Computed values

- ordered CdS0.6Te0.4 (#119): HISS calculated band-gap energy 1.7 eV [experiment: CdS0.6Te0.4 (alloy): optical gap 1.54 eV (film, direct allowed transition, Tauc plot)]
- Mo6RuAg (#200): BEEF-vdW calculated band-gap energy 0.0 eV
- CaInFeF6 (#149): hybrid DFT (HSE06) calculated band-gap energy 3.2 eV
- BaZnOSe (#186): DFT (r2SCAN) calculated band-gap energy 2.5 eV